{"compound": "amorphous InGaZnO4 of low density (5.24 g/cm³)", "system": "Zn atom (neighbours O at 1.85, 1.86 and 1.90 Å; nearest metal Ga at 3.10 Å; 2.3 Å from the defect) at an O vacancy (charge +2; the missing O was bonded to 2 Ga and 1 Zn; nearest metals Zn at 2.3 Å, Ga at 2.5 Å, Ga at 2.7 Å, In at 3.3 Å and Ga at 3.8 Å)", "method": "r2SCAN", "remark": "such values missed their lab check; a learned potential made the glass; includes a lasting rearrangement of the glass", "C_Q(⁶⁷Zn) [MHz]": 56.9, "EFG asymmetry parameter η": 0.17}
{"compound": "isolated system of one neutral iron atom and one neutral barium atom", "system": "b = 0 trajectory on the lowest electronic state found, as a function of relative translational energy", "method": "scalar-relativistic MP2", "remark": "not checked against measurements; far from CCSD(T), as second order isn't enough", "distance of closest approach at 3 eV [Å]": 1.549, "distance of closest approach at 10 eV [Å]": 1.462, "distance of closest approach at 30 eV [Å]": 1.303}
{"compound": "clean (0001) facet of Ru", "system": "reaction Hf(OtBu)4 → C16H35HfO4* + H* (by C-H scission; Hf(OtBu)4 = tetrakis(tert-butoxo)hafnium) at a full inhibitor layer of acetylacetone (enol) (bound by Hacac → C5H7O2* + ½ H2; 2.5 per nm²), less one molecule per cell,, cell footprint 1.57 nm²", "method": "rev-vdW-DF2//r2SCAN+rVV10", "remark": "not checked against measurements", "transition-state energy relative to the separated reactants [eV]": 0.08, "reaction barrier from the adsorbed state [eV]": 1.13, "shift of the transition-state energy by the inhibitor, inhibited less uninhibited surface, each at its best site [eV]": 1.62, "ΔE, separated reactants → adsorbed products [eV]": -0.71}
{"compound": "breakdown of Ti(NH3)F already adsorbed on N/Ti-terminated TiN(100) into TiF* and NH3*", "method": "r2SCAN+rVV10//rev-vdW-DF2", "remark": "this method puts whole depositions too far uphill", "reaction energy with each species adsorbed separately [eV]": 0.39}
{"compound": "A-lanthana", "system": "P(La) center", "method": "DD-RSH-CAM", "remark": "a further charge may be stable", "highest stable charge state [e]": 2, "lowest stable charge state [e]": 0.00}
{"compound": "a-TiO2 with a surface OH coverage of 4.1 per nm²", "system": "reaction [C6H5N]H* + Ru(EtCp)2 → [C6H5N]Ru(EtCp)* + EtCpH (Ru(EtCp)2 = bis(ethylcyclopentadienyl)ruthenium) at a full inhibitor layer of aniline (bound by aniline + OH* → C6H6N* + H2O; 2.7 per nm²), cell footprint 1.46 nm²", "method": "HSE06-D3(BJ)//r2SCAN+rVV10", "remark": "not checked against measurements; one patch of a glass that a learned potential made", "ΔE, separated reactants → adsorbed products [eV]": 0.59}
{"compound": "amorphous indium gallium zinc oxide with an atomic ratio of In:Ga:Zn = 2:1:2", "system": "O atom (neighbours In at 2.13 Å (which has 5 O), In at 2.20 Å (6 O), In at 2.22 Å (5 O), In at 2.52 Å (6 O); 2.34 Å from the defect) at an O vacancy (charge +2; the missing O was bonded to 3 In and 1 Zn; nearest metals In at 2.1 Å, Zn at 2.1 Å, In at 2.3 Å, In at 2.7 Å and In at 3.3 Å), broadening width 1 eV, energies corrected to reproduce the experimental peak in ZnO", "method": "r2SCAN with half a core hole", "remark": "not checked against measurements; a learned potential made the glass", "X-ray absorption cross-section σ at O K-edge peak 1 of 4 [Mb]": 1.08, "O K-edge XAS intensity at the top of peak 2 of 4 (as a cross section) [Mb]": 0.72, "O K-edge NEXAFS cross section at the 3rd of 4 maxima [Mb]": 1.00, "cross section at the 4th of 4 maxima in the O K-edge XANES [Mb]": 0.44}
{"compound": "bare Mo(110)", "system": "reaction Zr(NMe2)4 → C8H23N4Zr* + H* (by C-H scission; Zr(NMe2)4 = tetrakis(dimethylamido)zirconium), 1.12 nm² cell", "method": "optB88-vdW//r2SCAN+rVV10", "remark": "not checked against measurements", "reaction energy with the products still adsorbed and the surface annealed, referenced to the separated reactants [eV]": -4.08}